Simulation summary

When BaRbI3 in R-3 is calculated with HSE, the calculated least direct gap is 5.07 eV. We ran HSE on Lu2NCl3 in P21/m and found that its calculated least direct gap is 4.39 eV and its density is 6.03 g/cm³. We ran HSE on Cu2PtCl4F2 in C2/m and found that its calculated least direct gap is 2.71 eV. As measured, NiCr2O4 (spinel, Fd-3m) has an optical gap of 1.8 eV (ceramic, 298 K, UV-Vis absorption). We ran r²SCAN+U on tetragonal spinel nickel(II) chromite and found that its calculated least direct gap is 2.02 eV. We ran HSE on Be3BN3 in P63 and found that its calculated least direct gap is 5.28 eV. We ran HSE on potassium trifluoroberyllate in Pnma and found that its calculated least direct gap is 9.34 eV. We ran HSE on TaIBr4 in C2/m and found that its calculated least direct gap is 2.48 eV. When AuTlS2 in C2/m is calculated with HSE, the calculated least direct gap is 0.64 eV. We ran r²SCAN+U+rVV10 on LiVCl3 in C2/m and found that its calculated least direct gap is 3.39 eV. When ZrPdSrSe3 in Cmcm is calculated with HSE, the calculated least direct gap is 0.25 eV. When diphosphorus triselenide in I213 is calculated with HSE, the calculated least direct gap is 2.82 eV. When FeMg2H4 in Cmcm is calculated with HSE, the calculated least direct gap is 2.44 eV. We ran r²SCAN on dilithium metasilicate in C2/m and found that its calculated least direct gap is 8.15 eV. When caesium platinide in P63/mmc is calculated with HSEsol, the calculated least direct gap is 2.57 eV and the density is 7.09 g/cm³. When ZnPb2TeO6 in R-3 is calculated with HSE, the calculated least direct gap is 3.50 eV. We ran PBE0 on Ruddlesden-Popper HfSr2O4 and found that its calculated least direct gap is 6.19 eV, its density is 6.51 g/cm³ and its energy above competing phases is 25 meV/atom. We ran HSE on Hf2BaRaO6 in P4/mmm and found that its calculated least direct gap is 5.31 eV. When Mo3Mn2O11 in C2 is calculated with r²SCAN+U, the calculated least direct gap is 2.31 eV. Measurements on ZnIn2Te4 (I-4) find a smallest direct gap of 1.87 eV (reflectivity) and a density of 5.83 g/cm³ (defect chalcopyrite). When defect chalcopyrite zinc indium telluride is calculated with HSEsol, the calculated least direct gap is 1.71 eV, the density is 5.82 g/cm³ and the energy above competing phases is -17 meV/atom. When GaScBi2O6 in Pm is calculated with HSE, the calculated least direct gap is 3.97 eV. When AgCs3I4 in I-43m is calculated with HSEsol, the calculated least direct gap is 4.07 eV and the density is 4.66 g/cm³. When BeBaSi2Te6 in P1 is calculated with HSEsol, the calculated least direct gap is 2.05 eV and the density is 5.23 g/cm³. We ran r²SCAN+rVV10 on Se3I2Br2 in P-1 and found that its calculated least direct gap is 1.24 eV. When LuB3O6 in P63/mmc is calculated with GGA-PBE, the calculated least direct gap is 4.18 eV.